Computed values

r²SCAN+rVV10 gives the 121Sb Mössbauer spectrum of Ba2MnAu3Sb4 in P-4m2 a mean isomer shift against InSb of -0.30 mm/s.